First-principles data

When a 2D form of rhombohedral BiSbSeTe2 (space group #160) (3-layer-thick film) is calculated with r2SCAN+D3(BJ) (remark: doubtful), the IP is 5.61 eV.